Crystal & Space group & Case & Functional & Remark & Computed E_g [eV] & lab value \\
\hline
HgPbF6 & No. 148 & using the HgRhF6 cell parameters & evGW@r2SCAN & - & 4.74 & - \\
ordered InP0.6Sb0.4 & No. 44 & (001)-plane biaxial strain: +4.5% & hybrid DFT (HSE06) & - & 0.31 & - \\
B2AsBi & No. 160 & - & revPBE0 & doubtful & 1.55 & - \\
TaTi2Se6 & No. 12 & - & r2SCAN+SOC & - & 0.00 & - \\
MgV5O12 & No. 5 & ε = +2% along [100], all other strain components zero & hybrid DFT (HSE06) & - & 1.32 & - \\
V6WMn & No. 65 & - & DFT (r2SCAN) & - & 0.00 & - \\
MoO3 & Cmcm & -1.6% biaxial strain in the (100) plane & DFT (r2SCAN) & - & 0.36 & unstrained MoO3 (Pnma): band gap = 2.9 eV (direct) \\
ordered Zr0.25Ti0.75Se3 & No. 8 & ε = +1% along [100], all other strain components zero & GFN1-xTB (tight binding) & doubtful & 0.00 & - \\